unsupported 5-cation-layer HfO₂ (101) slab cleaved from the tetragonal P42/nmc phase, each surface loses 2 O per 45 Å² cell and gains 2 F per O lost, hkl referred to a 3.6 × 3.6 × 5.2 Å cell by r2SCAN on r2SCAN+rVV10 geometries (remark: not checked against measurements) -> energy of the parent bulk crystal relative to the bulk monoclinic (P21/c) phase 147.5 meV per cation